PBEsol predicts that ordered In₀.₇₅Ga₀.₂₅Sb in I4̄2m, #121 has a modulus of rigidity (Hill average) of 22.82 GPa, a VRH-averaged elastic modulus E of 58.52 GPa, an elastic stiffness constant C11 of 65.37 GPa, an elastic stiffness constant C12 of 34.36 GPa, an elastic stiffness constant C13 of 34.46 GPa and an elastic stiffness constant C33 of 65.11 GPa.

r²SCAN predicts that Be₂SnZn₂Te₅ in Imm2, #44 has a formation energy from the elements of -0.36 eV/atom.

HSE06 predicts that K3Ta2BiO9 in P-3m1 (+0.75% biaxial strain in the (0001) plane) has an out-of-plane strain normal to (0001) of -0.560 %.

optB88-vdW gives InGaOSe₂ in Cc, #9 (remark: doubtful: it includes the strain energy of another functional's geometry) a formation energy from the elements of -0.79 eV/atom.